DFT results

According to transition-state theory with Eckart tunneling on PBE0-D3(BJ)//ωB97X-D3(BJ), the gas-phase reaction Hf(CH3O)(MeCp)2(CH3) + SiH3OH → Hf(OSiH3)(MeCp)2(CH3) + CH3OH (second reactant: a molecular model of a lone silanol, in its smallest model; surface modeled: silica) (remark: not checked against measurements; overstated, as the saddle lies below the reactants) has a log10 of the high-pressure-limit rate constant (cm³ molecule⁻¹ s⁻¹) at 100 °C of -15.1, a log10 of the high-pressure-limit rate constant (cm³ molecule⁻¹ s⁻¹) at 200 °C of -15.3, a log10 of the high-pressure-limit rate constant (cm³ molecule⁻¹ s⁻¹) at 300 °C of -15.4 and a log10 of the high-pressure-limit rate constant (cm³ molecule⁻¹ s⁻¹) at 400 °C of -15.5. At the PBEsol ΔSCF on r²SCAN+rVV10 geometries level, a C atom (bonded to 2 H, O and C) of intact adsorbed EtOH on a-HfO2 (6.7 OH/nm²) (θ = 0.84 nm⁻²) (remark: its lab check passed, but had no case like this; one small patch, and a learned potential made the glass) shows a C 1s core-level binding energy (CLBE, from the surface's pre-adsorption vacuum level, aligned to one measured peak) of 291.29 eV. According to harmonic transition-state theory on r²SCAN+rVV10//rev-vdW-DF2, CH2N* → CH2* + N* on Rh(111) (remark: the same calculation in rev-vdW-DF2 missed its lab check on barriers; the slab's lower magnetic state isn't used) has a log10 of the forward rate constant in s⁻¹ at 200 °C of -2.6, a log10 of the forward rate constant in s⁻¹ at 300 °C of 0.2, a log10 of the forward rate constant in s⁻¹ at 400 °C of 2.2 and a base-10 logarithm of the per-site reverse rate constant in s⁻¹ at 300 °C and unit coverages of -2.0. At the RPBE//rev-vdW-DF2 level, NO adlayer on the Co/Si-terminated CoSi(100) surface (1.17 nm² surface supercell) (remark: not checked against measurements) shows an E_ads per adsorbate at 0.9 nm⁻² (average, negative = bound) of -2.09 eV, an E_ads per adsorbate at 3.4 nm⁻² (average, negative = bound) of -2.06 eV, an E_ads per adsorbate at 5.1 nm⁻² (average, negative = bound) of -2.00 eV, an E_ads per adsorbate at 6.8 nm⁻² (average, negative = bound) of -1.62 eV, an E_ads per adsorbate at 8.5 nm⁻² (average, negative = bound) of -1.33 eV and an E_ads per adsorbate at 13.7 nm⁻² (average, negative = bound) of -0.69 eV. According to ωB97X-D3(BJ), gaseous SiMe3(OtBu)⁺ (doublet, cation of: (tert-butoxy)trimethylsilane) has a net Hirshfeld charge on the Si atom of 0.54 e, a least positive Hirshfeld group charge among the methyl ligands of 0.04 e, a maximum Hirshfeld charge on a single methyl ligand of 0.29 e, a net Hirshfeld charge on the OtBu ligand of 0.09 e, a Si Hirshfeld spin population of 0.13 and a lowest integrated Hirshfeld spin density on a single CH3 ligand of 0.04. At the PBEsol ΔSCF on r²SCAN+rVV10 geometries level, a C atom (in CF2; bonded to 2 F, and to Ta of the surface) of reacted CF4 (split into CF2 (on Ta) and 2 × F (on Ta)) on structurally distorted (100)-oriented cubic TaN with a bare surface (θ = 0.65 nm⁻²) (remark: its lab check passed, but had no case like this; the thin slab distorts; the surface is metastable, as it has a lower form; the slab is probably too thin, so it may be 0.4 eV off; other products may be lower) shows a C 1s binding energy (referenced to the Fermi level, calibrated to one measured line) of 286.28 eV. At the RPBE on rescaled rev-vdW-DF2 geometries level, Ge replacing one Rh atom at a depth of 0.8 Å in Si-terminated RhSi(011) (MnP structure) (indexed with b < a < c, Ge off-site after relaxation) (remark: the same calculation in rev-vdW-DF2 missed its lab check on pure metals; metastable, as the impurity lies lower away from the site; reference state: a whole plane shifted sideways, so it may depend on the slab's size; reference state: metastable, as a structure with a displaced host atom lies lower) shows a segregation energy ΔE_seg referenced to a like site 3.3 Å beneath the surface (negative values favour this site) of -0.84 eV. At the PBEsol level, the 8-formula-unit CaTiO3 perovskite supercell with 1 Mg substituted for Ca (stress-free, space group Pm, pseudocubic axes a ≤ b ≤ c, single domain at 0 K and fixed strain) (remark: the same calculation in r2SCAN+rVV10 missed its lab check; the cell is polar, so this may be a frozen ferroelectric's response; r2SCAN+rVV10 overestimates undoped CaTiO3's permittivity) shows a lowest principal static dielectric constant of 69.5, an intermediate principal component of the diagonalized static dielectric tensor of 207 and a largest principal static dielectric constant of 236. At the LAK on r²SCAN geometries level, a Zn atom (bonded to 4 O; 3.73 Å from the defect) at an O vacancy (charge 0; the missing O was bonded to 2 Ga and 1 Zn; nearest metals In at 2.1 Å, Zn at 2.1 Å, Ga at 2.2 Å, Ga at 2.9 Å and In at 3.2 Å) in non-crystalline InGaZnO4 (remark: such values missed their lab check; a learned potential made the glass; the sign means little, as η is near 1) shows a C_Q(⁶⁷Zn) of -25.2 MHz. At the r²SCAN level, a Ga atom (bonded to 4 O; 2.57 Å from the defect) at an O vacancy (charge +2; the missing O was bonded to 1 In and 2 Ga; nearest metals In at 2.0 Å, Ga at 2.6 Å, Ga at 2.7 Å, Zn at 3.1 Å and Zn at 3.3 Å) in amorphous 2:1:1 indium-gallium-zinc oxide (remark: such values missed their lab check; a learned potential made the glass; the sign means little, as η is near 1) shows a gallium-71 quadrupolar coupling C_Q of -26.5 MHz and an electric-field-gradient (EFG) asymmetry η of 0.90. At the RPBE level, an interface-adjacent O vacancy for o-Hf0.5Zr0.5O2(100) on a-Al2O3 (0.0 Å into the amorphous Al2O3 from interface 1, total charge 0, reaction: among the atoms of the O vacancy + H2, a step that breaks Al-H and Al-H and forms Zr-H and Hf-H) (remark: one path at one site in one model; the products have a lower arrangement; not checked against measurements) shows an energy of the final state relative to the initial state of 0.21 eV. At the PBE0-D3(BJ) level, the gas-phase reaction TaEtF4 → TaEtF3 + F shows a bond dissociation enthalpy at 298 K of 578.0 kJ mol⁻¹ and a reaction entropy at a temperature of 298 K and a pressure of 1 bar of 149 J/(mol K). According to rev-vdW-DF2, the Cu_4 cluster on a 1T-SnS2 monolayer (lowest-energy structure found, unreacted with the surface) (remark: the same calculation in r2SCAN+rVV10 missed its lab check; rests on an intact structure that is metastable against reacting with the surface; the flat form isn't level) has an energy gain per atom on clustering of isolated adatoms (positive if clustering is favourable) of -0.37 eV, a per-atom energy with the bulk metal as zero of 1.03 eV, a binding energy per atom relative to free atoms (positive = bound) of 2.57 eV and an energy cost of dividing into two surface-bound clusters with 2 and 2 atoms of -0.75 eV. At the PBE0-D3(BJ) level, the gas-phase reaction TaCl4(NHEt) → TaHCl4 + HN=CHMe (remark: not checked against measurements; the saddle lies below the separated products) shows a one-step enthalpy of the transition state relative to the reactants at 298 K of 158.1 kJ mol⁻¹ and an entropy of activation at 298 K and 1 bar (one step) of -8 J/(mol K). According to HSE06 on r²SCAN+rVV10 geometries, a parallel bilayer of CdI2-type CaCl2 on InSe in AbbA BcA stacking (stacking order: bottom → top, anions: uppercase, in-plane lattices: strained to match) (remark: not checked against measurements) has a calculated E_gap of 2.33 eV. At the PBE0-D3(BJ)//ωB97X-D3(BJ) level, the gas-phase dissociation MoCp(CO)(NO) → MoCp(CO) + NO (remark: not checked against measurements; a ground state's spin is unsure) shows an energy required to break the bond at T = 0 K of 3.33 eV. According to LAK on r²SCAN geometries, an O atom (bonded to 1 In and 2 Ga; 3.98 Å from the defect) at interstitial H (charge -1; as a hydroxyl; nearest metals Ga at 2.4 Å, In at 2.8 Å, In at 2.9 Å, In at 3.1 Å and Ga at 3.1 Å) in amorphous 3:2:1 indium-gallium-zinc oxide (remark: such values missed their lab check; a learned potential made the glass; metals trap two of the electrons, and in HSE06 such forms are almost never as stable as charge +1; includes a lasting rearrangement of the glass) has a NQCC C_Q for ¹⁷O of 5.83 MHz. According to ωB97M-V//ωB97X-D3(BJ), I⁻ formation from gas-phase SiI3⁻ by neutral loss of SiI2 (remark: not checked against measurements) has a dissociation energy at 0 K of 1.81 eV. According to r²SCAN on HSE06 geometries, substitutional nitrogen on the oxygen site (NO) in quartz (SiO2) in P3_221, #154 (charge 0, spin 1/2, about C1 symmetry, nucleus: O with 2 Si at 1.61 Å, 2.69 Å from the atom with the most spin, the lower in isotropic coupling's size of 2 such) has a quadrupolar coupling constant χ of oxygen-17 of -5.07 MHz and an integrated spin magnetization in the atom's Voronoi volume of 0.005 electrons. According to r²SCAN-D4/SMD//B3LYP-D4 with no outer waters, the aqueous conversion of [As(C6H4O2)(OH)4]⁻ (octahedral, singlet, ligand bound by 2 phenolic O) to [AsO2(C6H4O2)]⁻ (tetrahedral, singlet, ligand bound by 2 phenolic O) (balanced by liquid water; ligand, in any protonation state: catecholate) (remark: not checked against measurements) has a standard ΔG at 25 °C of 22.4 kJ mol⁻¹. According to HSE06 ΔSCF on r²SCAN geometries, a Ga atom (neighbours O at 1.83, 1.88 and 1.89 Å; H at 1.55 Å; nearest metal In at 2.89 Å; 1.55 Å from the defect) at an O vacancy holding one H (charge -1; as H on metal; the missing O was bonded to 2 Ga and 1 Zn; nearest metals Ga at 1.6 Å, Zn at 2.0 Å, In at 3.0 Å, Zn at 3.2 Å and Zn at 3.4 Å) in amorphous 1:1:2 indium-gallium-zinc oxide (remark: not checked against measurements; a learned potential made the glass; it may ionize in a larger cell; metals trap two of the electrons, and in HSE06 such forms are almost never as stable as charge +1; includes a lasting rearrangement of the glass; without the cell's charged background, about 0.2 eV higher per unit of positive charge) has a Ga 2p BE shift vs. mean Ga BE of the defect-free film of -0.34 eV. At the B2GP-PLYP-D3(BJ)//ωB97X-D3(BJ) level, the gas-phase dissociative electron attachment e⁻ + Zn(NHtBu)2 → Zn(NHtBu)⁻ + NHtBu (remark: not checked against measurements) shows a minimum energy thermochemically required for the reaction at 0 K of 2.19 eV. According to r²SCAN+rVV10, a supported cluster of 2 platinum atoms on bare β-Si3N4(0001) (minimum-energy piled-up or vertical arrangement) (remark: the surface is metastable, as it has a lower form) has a shortest Pt-Pt bond length in the cluster of 2.34 Å, a shortest bond length to surface N of 2.03 Å, a cluster charge by Bader (QTAIM) partitioning of -0.22 e, a Hirshfeld-partitioned net spin moment on the supported cluster of 1.8 Bohr magnetons and an adhesion energy of the cluster to the support, without cluster relaxation energy (positive = attractive) of 4.20 eV. According to optB88-vdW on rev-vdW-DF2 geometries, an ordered monolayer of the thiol C12H10S (R-SH → RS* + ½ H2, R = biphenyl-4-yl) on Pt(111) (clean surface) (remark: not checked against measurements; a small difference, which magnifies errors) has an energy change per molecule added on taking the packing density from 3.75 to 4.28 per nm² (negative if energy is released) of -1.4 eV and an energy change per molecule added on taking the packing density from 4.28 to 5.00 per nm² (negative if energy is released) of 0.1 eV.